Calculations on the aqueous complexation of [Fe(H2O)6]³⁺ with the dianion C7H3NO4²⁻ yielding [Fe(C7H3NO4)(H2O)3]⁺ plus 3 H2O (ligand, in any protonation state: dipicolinate) with r2SCAN-D4/SMD//B3LYP-D4 with 12 explicit outer waters (remark: the same calculation in ωB97M-V/SMD missed its lab check; the method's mean absolute error on like measurements is 1.9 log units; a structure keeps a stray imaginary mode) yield a log10 of the binding constant at 25 °C of 18.1.